zinc-blende Si$_{0.5}$Ge$_{0.5}$, F-P pair ($\mathrm{F_{i}}$–$\mathrm{P_{Si}}$), atomically ordered alloy, global-minimum geometry for each charge state q by HSE06 hybrid DFT (remark: not checked against measurements) => lowest principal value of the elastic dipole (positive if it expands the crystal) (charge 0) 0.5 eV, middle principal value of the elastic dipole (positive if it expands the crystal) (charge 0) 2.9 eV, highest principal value of the elastic dipole (positive if it expands the crystal) (charge 0) 3.6 eV
an extra Al atom in borophosphosilicate glass with three B and two P to 14 Si, charge 0, mean over cells' lowest sites by HSE06 on r2SCAN geometries (remark: not checked against measurements; the glass is a bond-switching model) => solution energy (against a free Al atom) -4.43 eV
the gas-phase dissociative electron attachment e⁻ + Rh(C5Me5)(CO)2 → Rh(C5Me5)(CO)⁻ + CO by ωB97M-V//ωB97X-D3(BJ) (remark: not checked against measurements) => thermochemical threshold energy at 0 K 0.93 eV
AuAl$_2$ (Fm-3m, #225), native Au interstitial, in an interstitial hole (non-split), lowest formation energy among the sites found by RPBE + dilute-defect thermodynamics with r2SCAN vibrations (remark: not checked against measurements) => log10 of the equilibrium concentration per lattice site at 400 °C (stoichiometric crystal) -10.3, log10 of the equilibrium concentration per lattice site at 400 °C (0.2 at.% excess Al) -13.9, log10 of the equilibrium concentration per lattice site at 400 °C (0.2 at.% excess Au) -6.5
Al$_{0.67}$Sc$_{0.33}$N with 2.08% cation-site La doping in the layered-hexagonal (h-BN-type) phase, layers held planar, zero pressure, one Al$_{31}$Sc$_{16}$LaN$_{48}$ SQS by r2SCAN meta-GGA (remark: not checked against measurements) => energy relative to the wurtzite phase 110.8 meV per formula unit
vapor-phase conversion of NiCl$_2$ and BH$_3$ into NiHCl and BH$_2$Cl by exchange of ligands by collision-limit rate theory on ωB97M-V//ωB97X-D3(BJ) (remark: not checked against measurements; no saddle was found, and the real rate may be far lower; the pair may be trapped as a complex) => log10 of an upper bound on the reaction probability per collision (100 °C, high-pressure limit) -4.6, log10 of an upper bound on the reaction probability per collision (200 °C, high-pressure limit) -3.2, log10 of an upper bound on the reaction probability per collision (300 °C, high-pressure limit) -2.4, log10 of an upper bound on the reaction probability per collision (400 °C, high-pressure limit) -1.8
monoclinic HfO$_2$, Mg-C pair ($\mathrm{Mg_{Hf}}$–$\mathrm{C_{O}}$), lowest-energy structure taken separately for each charge by r2SCAN meta-GGA (remark: the supercell may bias an open shell's anisotropy; not checked against measurements) => slope of the formation energy with tensile biaxial strain in the (001) plane (charge 0) -22 meV/%, slope of the formation energy with tensile strain under uniaxial stress along [100] (charge 0) -76 meV/%
antiparallel bilayer PtSe$_2$ with AbC AcB stacking, 1 GPa out-of-plane compression, bottom-to-top site notation, anions capitalized by optB86b-vdW (remark: not checked against measurements) => electrostatic potential step (vacuum above minus below) 97.6 mV, interlayer shear mode of rigid layers 20.9 cm-1, interlayer breathing mode of rigid layers 33.2 cm-1, mean electrostatic potential at the upper layer's atoms minus the lower's 83.3 mV
AlH2(dmap) adsorbed on Al/Ni-terminated NiAl(110), dmap: 1-dimethylamino-2-propoxide by detailed balance with unit sticking on r2SCAN+rVV10//rev-vdW-DF2 (remark: the same calculation in rev-vdW-DF2 missed its lab check on binding energies) => log10 of the desorption rate constant in s⁻¹ (200 °C) -7.9, log10 of the desorption rate constant in s⁻¹ (300 °C) -3.4, log10 of the desorption rate constant in s⁻¹ (400 °C) -0.3
InGaZnO$_4$ (P2/m, #10), Zn-Sn pair ($\mathrm{Zn_{Ga}}$–$\mathrm{Sn_{In}}$), Ga and Zn ordered in rows, charge 0, on the In site with 6 O at 2.17 to 2.23 Å, atom: O with 1 Zn at 2.07 Å, 1 Sn at 2.09 Å and 2 In at 2.21 Å, 2.1 Å from the defect by r2SCAN meta-GGA => Bader charge of O (ground state) -1.29 e, change in the Bader charge of O (from the perfect crystal) 0.01 e
HfF$_4$ (bulk) (C2/c), etch reaction HfF4(s) + 3 HI(g) → HfFI3(g) + 3 HF(g) by HSE06-D3(BJ)//r2SCAN+rVV10 (remark: only r2SCAN+rVV10 has a lab check's verdict) => overall reaction energy per atom removed 3.03 eV
AlN(0001) surface terminated by NH$_2$ on three quarters of the top Al and by NH$_3$ on the remaining quarter, reaction N-H* + MoCp2H2 → N-MoH(C5H5)2* + H2 (MoCp2H2 = bis(cyclopentadienyl)dihydridomolybdenum), simulation cell cross-section 1.00 nm² by r2SCAN+rVV10 (remark: the polar slab has an unscreened field) => lower bound on the transition state's imaginary frequency 916 cm-1
monoclinic ZrO$_2$, C atom occupying an O lattice site, charge +2, spin 1, on the O site with 3 Zr at a mean 2.09 Å, about C1 symmetry, nucleus: Zr with 6 O at 2.09 to 2.26 Å and 1 C at 2.37 Å, 2.37 Å from the atom with the most spin by HSE06 hybrid DFT (remark: this charge is never the stable one; the ground state is unsure; the isotropic part is numerically unsure by about 3 MHz; the isotropic part lacks core polarization) => principal ⁹¹Zr hyperfine value (smallest in size) -30.3 MHz, principal ⁹¹Zr hyperfine value (middle in size) -31.4 MHz, principal ⁹¹Zr hyperfine value (largest in size) -50.2 MHz
Ru(0001)-(2×2) with 0.25 ML of O in hcp sites, surface Ru atom (bonded to O and 9 Ru; 1.1 Å below the surface's top heavy atom; one of 12 alike) by r2SCAN+rVV10 => bond length Ru-O 2.00 Å, shortest bond length Ru-Ru 2.54 Å, longest bond length Ru-Ru 2.86 Å
Ge-O bond breaking by HF(aq) plus H$_3$O⁺(aq) in GeO$_2$ modeled as a GeF$_3$-OGe(OH)$_3$ cluster, with 3 extra water molecules treated explicitly, 1 mol L⁻¹ preassembled etchant, via an associative pathway by ωB97M-V/SMD//B3LYP-D4 (remark: this method missed its lab check; the change with temperature is unreliable) => Gibbs energy barrier at 80 °C (largest rise from the reactants or any minimum reached first) 43.1 kJ/mol, log10 of the Eyring rate per bond in s⁻¹ (80 °C, 1 mol/L of preassociated etchant) 6.5
acetic acid adsorbed on Si(100)-(2×1), with one H on each dimer atom, coverage 0.85 per nm², reacted: 1 of its O on 1 Si, 1 of its C on 1 Si, inserted into a surface bond, and in the surface 1 Si-Si bond opened by rev-vdW-DF2//r2SCAN+rVV10 (remark: not checked against measurements; other products may be lower) => reactive adsorption energy from the gas (negative if exothermic) -0.58 eV
gas-phase dissociative ionization e⁻ + SnMe2(OMe)2 → SnMe(OMe)2⁺ + CH3 + 2 e⁻ by PBE0-D3(BJ)//ωB97X-D3(BJ) (remark: not checked against measurements) => thermochemical threshold energy at 0 K 9.79 eV
2H-WSe$_2$ (P6$_3$/mmc, #194), O in an interstitial position by DD-RSH-CAM (remark: a further charge may be stable; a lower state may be missing; this method missed its lab check) => only stable charge 0.00 e
magnesium- and silicon-codoped wurtzite GaN, with 4.17% and 4.17% of cation sites occupied, respectively, zero pressure, one Ga$_{44}$Mg$_2$Si$_2$N$_{48}$ SQS by r2SCAN meta-GGA (remark: not checked against measurements) => electromechanical coupling kt² 1.5 %
β-Si$_3$N$_4$, Cr atom occupying a Si lattice site, charge -2, spin 2, about Cs symmetry, nucleus: Si with 4 N at 1.64 to 1.76 Å, 2.93 Å from the atom with the most spin, mean of 2 alike by PBEsol on HSE06 geometries => net spin on the atom (in its Voronoi cell) 0.039 electrons
amorphous indium zinc oxide (1:1 In:Zn) with one O replaced by F, site mean by HSE06 hybrid DFT (remark: a learned potential made the glass; not checked against measurements; the sites that gave a value needn't be typical) => reaction energy of filling the O vacancy (negative if favourable) (from ½F2, charge 0 when empty and +1 when filled, Fermi level at the conduction band minimum) -4.52 eV
CH$_2$OH adsorbed on the Ir (211) facet by rev-vdW-DF2 (remark: this method missed its lab check; some starts fell apart, so it may be short-lived) => formation energy (against CH4(g), H2O(g) and H2(g)) 0.23 eV
V_N near the interfaces of Si$_3$N$_4$ on polar-terminated GaN, 3.4 Å into the amorphous Si3N4 from interface 1, the Ga face, (0001), of GaN against Si3N4, total charge +2, reaction: H in the N vacancy → the vacancy + H on a nearby anion by r2SCAN meta-GGA (remark: one path at one site in one model; the reactants have a lower arrangement; not checked against measurements) => forward barrier 1.50 eV, reaction energy (final less initial state) -0.29 eV
TiO$_2$:Al (rutile, 2 Al_Ti + 1 V_O in 8 f.u.), most energetically favorable configuration examined, (100) film with -2% biaxial misfit strain, symmetry P1 by DFT (PBEsol) (remark: not checked against measurements) => lowest zone-center optical phonon (23-atom cell, no LO-TO splitting) 103 cm-1, highest zone-center optical phonon (23-atom cell, no LO-TO splitting) 865 cm-1